Crystal & Case & Theory & Remark & Initial-state ΔBE(Zn 1s) vs. the Zn mean in the defect-free film [eV] & Zn 1s binding energy shift without final-state effects, relative to the same atom in the absence of the defect [eV] \\
\hline
InGaZnO$_4$ in a low-density amorphous state at 5.53 g/cm³ & Zn atom (bonded to 4 O; 3.24 Å from the defect) at interstitial H (charge +1; as a hydroxyl; nearest metals Zn at 2.5 Å, In at 2.6 Å, Zn at 2.6 Å, Ga at 2.7 Å and Zn at 2.9 Å) & r2SCAN meta-GGA & not checked against measurements; a learned potential made the glass; the structure isn't a minimum in HSE06; includes a lasting rearrangement of the glass; without the cell's charged background, about 0.2 eV higher per unit of positive charge; with the core hole its sign may differ & -0.55 & -0.04 \\